tetragonal AgAuGa2S4 in I-4, no. 82; HSE06; calculated VBM–CBM gap 1.59 eV
rhombohedral MgGa2Te4 in R-3m, no. 166; HSE06; calculated VBM–CBM gap 0.63 eV
monoclinic Rb2NaUCl6 in P21/c, no. 14; HSE06; calculated VBM–CBM gap 3.16 eV
monoclinic Ni13Ga5 in C2/m, no. 12; r2SCAN; calculated VBM–CBM gap 0.00 eV
trigonal SrAgIrF6 in P-31c, no. 163; HSE06; calculated VBM–CBM gap 3.77 eV
hexagonal Hf4GeC2P in P-6m2, no. 187; r2SCAN; calculated VBM–CBM gap 0.00 eV
monoclinic BaSmTcN4 in P21/m, no. 11; HSE06 (remark: 4f levels left out); calculated VBM–CBM gap 2.67 eV
La2Au4Sn3Ge in P-4m2; HSE06; calculated VBM–CBM gap 0.00 eV
triclinic NbP4S10Cl5 in P-1, no. 2; r²SCAN+rVV10; calculated VBM–CBM gap 1.40 eV
Rb2CoPdO4 in Amm2; HSE06; calculated VBM–CBM gap 2.31 eV
orthorhombic Sr4AsNTe in Cmcm, no. 63; HSE06; calculated VBM–CBM gap 1.17 eV
Pd2SnTe in P-6m2; r2SCAN; calculated VBM–CBM gap 0.00 eV